Simulation summary

SrHfO$_{3}$ (perovskite, 8 f.u.) with In-for-Hf substitution (×1) and interstitial H (×1), stress-free P1 cell, most stable ordering found, pseudocubic frame with a ≤ b ≤ c | DFT (PBEsol) (remark: not checked against measurements; includes local shifts around the defects) | polar displacement parallel to a averaged over hafnium sites 0.009 Å | polar displacement parallel to b averaged over hafnium sites 0.004 Å | average polar displacement of Hf along c 0.017 Å | point-charge polarization with formal ionic charges 2.1 μC cm⁻²